Calculated properties

compound  system  method  remark  result
amorphous WO3 with 4.1 OH per nm² (a model of tungsten's native oxide)  dicarbonyl(cyclopentadienyl)(ethyl)ruthenium adsorbed, 1.46 nm² cell  transition-state theory on rev-vdW-DF2//r²SCAN+rVV10  not checked against measurements; one patch of a glass that a learned potential made  Arrhenius E_des for intact molecular desorption at 250 °C 0.54 eV; log10 of the rate constant for non-dissociative desorption in s⁻¹ at 150 °C 11.7; log10 of the rate constant for non-dissociative desorption in s⁻¹ at 250 °C 13.0
SiO2 (amorphous, dried, strained exposed Si, 1.4 free OH/nm²)  MoOCl4 adsorbed, 1.45 nm² cell  transition-state theory on ωB97M-V//r²SCAN+rVV10  not checked against measurements; one patch of a glass that a learned potential made; the slab has a lower form  Arrhenius E_des for intact molecular desorption at 250 °C 0.78 eV; log10 of the rate constant for non-dissociative desorption in s⁻¹ at 150 °C 8.2; log10 of the rate constant for non-dissociative desorption in s⁻¹ at 250 °C 10.0; log10 of the rate constant for non-dissociative desorption in s⁻¹ at 350 °C 11.2; log10 of the rate constant for non-dissociative desorption in s⁻¹ at 450 °C 12.0
bare W(110) surface  Hf(NO3)4 adsorbed on a full inhibitor layer of (dimethylamino)trimethylsilane (bound by SiMe3(NMe2) → SiC5H14N* + ½ H2; 2.0 per nm²), 1.48 nm² cell  transition-state theory on rev-vdW-DF2//r²SCAN+rVV10  not checked against measurements; the adsorbed precursor is ionized, so this holds only at about one per cell; with estimated vibrations  Arrhenius E_des for intact molecular desorption at 250 °C 0.94 eV; log10 of the rate constant for non-dissociative desorption in s⁻¹ at 150 °C 6.4; log10 of the rate constant for non-dissociative desorption in s⁻¹ at 250 °C 8.6; log10 of the rate constant for non-dissociative desorption in s⁻¹ at 350 °C 10.0
amorphous HfO2 with 6.7×10¹⁴ OH/cm²  HfCl4 adsorbed on a full inhibitor layer of acetic acid (bound by AcOH + OH* → C2H3O2* + H2O; 6.7 per nm²), less one molecule per cell,, 1.19 nm² cell  transition-state theory on ωB97M-V//r²SCAN+rVV10  not checked against measurements; one patch of a glass that a learned potential made; with estimated vibrations  Arrhenius E_des for intact molecular desorption at 250 °C 1.79 eV; log10 of the rate constant for non-dissociative desorption in s⁻¹ at 150 °C -3.1; log10 of the rate constant for non-dissociative desorption in s⁻¹ at 250 °C 0.9; log10 of the rate constant for non-dissociative desorption in s⁻¹ at 350 °C 3.7
amorphous Al2O3 with 7.2×10¹⁴ OH/cm²  (1-ethyl-1,4-cyclohexadiene)(ethylbenzene)ruthenium adsorbed, 1.11 nm² cell  transition-state theory on HSE06-D3(BJ)//r²SCAN+rVV10  not checked against measurements; one patch of a glass that a learned potential made; the slab has a lower form  Arrhenius E_des for intact molecular desorption at 250 °C 1.24 eV; log10 of the rate constant for non-dissociative desorption in s⁻¹ at 150 °C 3.8; log10 of the rate constant for non-dissociative desorption in s⁻¹ at 250 °C 6.6; log10 of the rate constant for non-dissociative desorption in s⁻¹ at 350 °C 8.5; log10 of the rate constant for non-dissociative desorption in s⁻¹ at 450 °C 9.9
bare Ru(0001)  (cyclopentadienyl)tris(dimethylamido)hafnium adsorbed on a full inhibitor layer of CF3COOH (bound by CF3COOH → C2O2F3* + ½ H2; 6.3 per nm²), 1.57 nm² cell  transition-state theory on optB88-vdW//r²SCAN+rVV10  not checked against measurements; the adsorbed precursor is ionized, so this holds only at about one per cell; with estimated vibrations  Arrhenius E_des for intact molecular desorption at 250 °C 0.98 eV; log10 of the rate constant for non-dissociative desorption in s⁻¹ at 150 °C 7.4; log10 of the rate constant for non-dissociative desorption in s⁻¹ at 250 °C 9.6; log10 of the rate constant for non-dissociative desorption in s⁻¹ at 350 °C 11.1
amorphous Si3N4 with surface densities of 4.3 NH2 and 4.3 NH per nm²  bis(tert-butylimido)bis(dimethylamido)molybdenum adsorbed, 2.33 nm² cell  transition-state theory on optB88-vdW//r²SCAN+rVV10  not checked against measurements; one patch of a glass that a learned potential made; the slab has a lower form  Arrhenius E_des for intact molecular desorption at 250 °C 1.19 eV; log10 of the rate constant for non-dissociative desorption in s⁻¹ at 150 °C 4.8; log10 of the rate constant for non-dissociative desorption in s⁻¹ at 250 °C 7.5; log10 of the rate constant for non-dissociative desorption in s⁻¹ at 350 °C 9.3; log10 of the rate constant for non-dissociative desorption in s⁻¹ at 450 °C 10.6
bare (100) face of TiN  bis(cyclopentadienyl)ruthenium adsorbed on a full inhibitor layer of acetylacetone (enol) (bound by Hacac → C5H7O2* + ½ H2; 3.4 per nm²), 1.78 nm² cell  transition-state theory on optB88-vdW//r²SCAN+rVV10  not checked against measurements; with estimated vibrations  Arrhenius E_des for intact molecular desorption at 250 °C 0.60 eV; log10 of the rate constant for non-dissociative desorption in s⁻¹ at 150 °C 9.1; log10 of the rate constant for non-dissociative desorption in s⁻¹ at 250 °C 10.5; log10 of the rate constant for non-dissociative desorption in s⁻¹ at 350 °C 11.4
bare Mo(110) surface  MoCl5 adsorbed on a full inhibitor layer of butylphosphonic acid (bound by BuPO3H2 → PC4H10O3* + ½ H2; 5.9 per nm²), 1.54 nm² cell  transition-state theory on r²SCAN+rVV10  not checked against measurements; each molecule is taken to wait as the bound ion; the adsorbed precursor is ionized, so this holds only at about one per cell; with estimated vibrations  Arrhenius E_des for intact molecular desorption at 400 °C 1.50 eV; log10 A (s⁻¹), molecular desorption, 400 °C 16.8; log10 of the rate constant for non-dissociative desorption in s⁻¹ at 250 °C 2.3; log10 of the rate constant for non-dissociative desorption in s⁻¹ at 400 °C 5.6; log10 of the rate constant for non-dissociative desorption in s⁻¹ at 550 °C 7.6